When electrons in the conduction band of AgV₃O₈ [P2₁/m] is calculated with HSE06+SOC, the highest power factor over relaxation time (300 K) is 13 ×10¹⁰ W/(m K² s), the highest power factor over relaxation time (600 K) is 21 ×10¹⁰ W/(m K² s) and the highest power factor over relaxation time (900 K) is 25 ×10¹⁰ W/(m K² s). We ran HSE06+SOC on hole-type charge carriers in Na₂ZnS₂ [Ibam] and found that its Seebeck coefficient at 300 K (doping 1e+18 per cm³) is 623 μV/K, its Seebeck coefficient at 300 K (doping 1e+19 per cm³) is 426 μV/K, its Seebeck coefficient at 300 K (doping 1e+20 per cm³) is 239 μV/K and its Seebeck coefficient at 300 K (doping 1e+21 per cm³) is 90 μV/K. We ran r²SCAN+rVV10 on MgHg₂S₃ [Imm2] (at 300 kelvin) and found that its lattice thermal conductivity within one 100 nm grain (a) is 1.5 W/(m K), its lattice thermal conductivity within one 100 nm grain (b) is 0.41 W/(m K) and its lattice thermal conductivity within one 100 nm grain (c) is 0.51 W/(m K). We ran DFT-r2SCAN on La₂CrO₂Se₂ [P1̄] and found that its mean on site force constant (La) is 157 N/m, its mean on site force constant (Cr) is 138 N/m, its mean on site force constant (O) is 152 N/m and its mean on site force constant (Se) is 73 N/m.